Within GGA-PBE, a 2D slab of Re2Se3Te is found to have an E_f of -0.13 eV/atom.
rhombohedral yttrium bismuth chromium oxide YBiCr2O6 (R3, #146) (at the lattice parameters of BiSbCr2O6) was studied in GGA-PBE, where its average nearest-neighbor distance ⟨dNN⟩ equals 2.093 Å and its ⟨d⟩ from the Y site to its 6 NNs equals 2.270 Å.
β-SiC was studied in GGA-PBE, where its calculated minimum direct band gap equals 4.559 eV. Experiment gives it a smallest direct gap of 6.0 eV (cubic, 300 K).
Within PET-OMat-S (machine-learned potential), tetragonal barium strontium titanium oxide BaSrTi2O6 (P4/mmm, #123) (uniaxial [001] strain of +1%) is found to have a strain-induced change in total energy of 0.883 meV per atom and a uniaxial stress (tension positive) of 2.242 GPa.